compound & symmetry & system & method & remark & result & experiment \\
\hline
In8Ga2PNAs8 & C2, no. 5 & - & LDA & - & theoretical band gap 0.00 eV & - \\
HfSnSe4 & C2/m & - & GLLB-SC & - & hole mass (harmonic mean over directions) 0.403 m_e & - \\
SrNi2As2 & I4/mmm & neutral Sr vacancy, 25-atom cell, from the pure elements & PET-OMAD-S (machine-learned potential) & - & formation energy 3.33 eV & - \\
CoNi & R-3m, no. 166 & - & PBEsol & - & volume 10.3 Å³ per atom & - \\
CaMgC2N4 & C2/m, no. 12 & - & PBEsol & - & mean electron effective mass 0.66 electron masses & - \\
LaPtGa & P-62m, no. 189 & - & rev-vdW-DF2 & - & density of states within about 0.4 eV of the Fermi level 0.594 states/eV per atom & - \\
HfSiO4(010) & Cmmm, no. 65 & 13.0 Å thick film & LDA & - & electron affinity 6.11 eV & - \\
Bi4SSe5 & C2/m & sheet, 2 layers & HSE06@PBE & - & ionization potential 5.79 eV & - \\
hexagonal Gd2O3(0001) & - & 17.5 Å thick film & PBEsol & - & electron affinity 2.84 eV & Gd2O3 (Ia-3): electron affinity = 2.5 eV \\
AgAl & I41/amd & (001) surface, 12.5 Å film & WC & doubtful & density of states within about 0.2 eV of the Fermi level 0.454 states/eV per atom & - \\
Nb2ZrTiO8 & I-42m, no. 121 & - & MACE-MPA-0 (machine-learned potential) & - & formation energy -2.89 eV per atom & - \\
chalcopyrite CdGeAs2(110) & - & 4.2 Å thick film & PBEsol & - & surface energy 0.49 J/m² & - \\
Ga2Al3Sb5 & Cm, no. 8 & - & PBE & - & lattice constant a 14.60 Å; lattice constant b 4.408 Å; lattice constant c 10.78 Å; density 4.565 g/cm³; mean distance to the nearest neighbour 2.694 Å; β of the conventional cell 119.6 ° & - \\
open-framework Si (Si24) & - & (001)-oriented surface, slab thickness 12.7 Å, H-passivated & HSE06 & - & electron affinity 3.59 eV & - \\
La5YO9 & P3m1, no. 156 & neutral lanthanum-site vacancy (site 5 of 5), supercell size: 45 atoms & PBE & - & net spin moment of the cell 3 μB; largest spin moment on one atom 0.256 μB & - \\
RuIr3Si8 & Cmmm, no. 65 & - & PBEsol & - & density of states within about 0.4 eV of the Fermi level 0.442 states/eV per atom & - \\